According to r²SCAN on HSE06 geometries, a Sn-for-Hf substitution complexed with a Lu-for-Hf substitution in monoclinic HfO2 (charge +1, spin 1, about C1 symmetry, nucleus: O with 3 Hf at 2.14 to 2.21 Å and 1 O at 2.26 Å, 4.52 Å from the atom with the most spin) (remark: in a test radical the isotropic part was over 25% off the all-electron value) has a Fermi contact hyperfine coupling a_iso of ¹⁷O of -40.7 MHz and an anisotropic ¹⁷O hyperfine coupling constant b (A∥ = a + 2b) of -42.9 MHz.